Simulation summary

[r2SCAN+D3(BJ)] MgLa2Sn9 (P4/mmm), arsenic-for-tin substitution (site 3 of 4), 1 of 18 replaced (remark: doubtful: it includes the strain energy of another functional's geometry): substitutional energy = -0.1 eV
[MACE-MPA-0+D3(BJ) (machine-learned potential)] tungstenite (tungsten(IV) sulfide) (P6_3/mmc), barium-for-tungsten substitution, 1 of 8 replaced: substitutional energy = 5.1 eV
[HSE06] Sn2Ge2Si3 (Cm), boron-for-silicon substitution (site 4 of 6), 1 of 18 replaced (remark: doubtful: it includes the strain energy of another functional's geometry): substitutional energy = 1.5 eV
[optB86b-vdW] WTiSi3C5 (P3m1), nitrogen-for-carbon substitution (next to 1 Si and 3 Ti), 1 of 20 replaced (remark: doubtful: it includes the strain energy of another functional's geometry): substitutional energy = -2.8 eV
[HSE06] ordered Cd0.25Zn0.75Te (R3m), gallium-for-cadmium substitution, 1 of 4 replaced (remark: doubtful: it includes the strain energy of another functional's geometry): substitutional energy = 1.2 eV
[r²SCAN] Pd2Te3 (R-3c), I substituting for Te, 1 in 18 (remark: doubtful: it relaxed to a cell whose proportions differ from the given one's by over 8%): substitutional energy = 0.2 eV
[HSE06] ordered GaP0.75As0.25 (R3m), cadmium-for-gallium substitution (site 6 of 8), 1 of 24 replaced: substitutional energy = 1.8 eV
[r²SCAN] Au6CuIn3 (R-3), gallium-for-gold substitution (next to 5 Au, 1 Cu and 5 In), 1 of 24 replaced (remark: doubtful): substitutional energy = 0.2 eV
[TM] Mg2Pb2S3Se (Pm), bromine-for-sulfur substitution (site 3 of 3), 1 of 12 replaced: substitutional energy = 0.7 eV
[r²SCAN] BaIrZnIn (R3m), cadmium-for-zinc substitution, 1 of 8 replaced: substitutional energy = 0.5 eV
[MACE-MPA-0 (machine-learned potential)] Sr2PtCu3Ge4 (C222), bismuth-for-germanium substitution (site 3 of 3), 1 of 12 replaced: substitutional energy = 0.4 eV
[r2SCAN+D3(BJ)] rhombohedral tetraaluminium tricarbide (R-3m), tungsten-for-aluminum substitution (4-fold site), 1 of 28 replaced: substitutional energy = 4.2 eV
[optB88-vdW] L12 Ni3Fe, rhenium-for-nickel substitution, 1 of 24 replaced (remark: doubtful: it includes the strain energy of another functional's geometry): substitutional energy = 0.7 eV
[r2SCAN+SOC] B8 aluminium arsenide, zinc-for-aluminum substitution, 1 of 18 replaced (remark: doubtful: it includes the strain energy of another functional's geometry): substitutional energy = 0.9 eV
[PBEsol] WSi5C6 (P2), N substituting for C (next to 3 Si and 1 W), 1 in 12: substitutional energy = -0.8 eV
[PBEsol] Ti5Sn2 (C2/m), Nb substituting for Ti (site 1 of 3), 1 in 20: substitutional energy = 0.3 eV